compound, space group, case, theory, remark, result
CsCl-type LiAu, No. 221, -, r²SCAN, -, "L* (CIELAB colour) 93; CIELAB a* (+ red, − green) -3; colour coordinate b* 6; CIELAB chroma C* 6"
MgZrAu4, No. 65, -, r²SCAN, -, n(Zr 4d) per atom summed over filled states 3.3; mean energy of the filled zirconium 4d states measured from the Fermi level -2.73 eV; n(Au 5d) per atom summed over filled states 9.7; mean energy of the filled gold 5d states measured from the Fermi level -4.83 eV
C11H19ClN2Pd, P-1, -, r²SCAN+rVV10, -, volume 8.7 Å3/atom
ZrTi2O6, No. 1, -, r²SCAN, -, bulk modulus of elasticity 159 GPa
La4Al3O10, No. 139, -, r²SCAN, -, density of states at the Fermi energy 0.14 per eV per atom
Nd3Si2O8Cl, No. 62, -, r²SCAN shifted to the HSE06 gap, 4f levels left out, optical absorption edge at 1 μm⁻¹ (direct transitions only) 6.67 eV; calculated energy difference ΔE (absorption onset minus band gap) 0.73 eV; optical absorption edge at 10 μm⁻¹ (direct transitions only) 7.28 eV; optical absorption coefficient for vertical transitions at a wavelength of 589 nm 0.00 per μm; ideal solar cell efficiency for a 0.5 μm thick absorber with direct absorption only 0.0 %
C20H20F6O4PS8, P-1, -, r²SCAN+rVV10, -, closest C–H contact distance 1.09 Å; closest C–O contact distance 1.34 Å; C–C nearest-neighbor distance 1.35 Å; closest P–F contact distance 1.62 Å; closest C–S contact distance 1.73 Å
C12H22Se2Si2, No. 2, -, r²SCAN+rVV10 shifted to the HSE06 gap, -, long-wavelength refractive index 1.73; ε_∞ 3.00; n(589 nm) 1.77; long-wavelength birefringence 0.147; 589 nm birefringence 0.168; Abbe number 30
La2MgGa4Al3, No. 115, -, r²SCAN, -, "mean ε2 over 800–2500 nm (interband only, no Drude term) 41"
NaErGeO4, No. 62, -, r²SCAN, -, sodium electric field gradient (V_zz) 1.30 ×10²¹ V/m²; η_Q(Na) 0.46; magnitude of e²qQ/h at the Na site 3.27 MHz; highest nuclear quadrupole resonance frequency of sodium 1.69 MHz; germanium electric field gradient (V_zz) 6.17 ×10²¹ V/m²; η_Q(Ge) 0.94
RuIrPd2, No. 160, iridium-193 Mössbauer spectra, r²SCAN, -, Ir IS vs. Ir metal 0.44 mm/s
LaHfNi2, No. 123, -, r²SCAN, -, imaginary part of the dielectric constant due to interband transitions at 0.5 eV 43; imaginary part of the dielectric constant due to interband transitions at 0.75 eV 36; imaginary part of the dielectric constant due to interband transitions at 1 eV 27; imaginary part of the dielectric constant due to interband transitions at 1.25 eV 27; imaginary part of the dielectric constant due to interband transitions at 1.5 eV 21; imaginary part of the dielectric constant due to interband transitions at 2 eV 17